Computed values

| Formula | Symmetry | Theory | Energy of formation [eV per atom] |
|---|---|---|---|
| GdCu₂I₄Br | No. 87 | r2SCAN+rVV10 | -0.92 |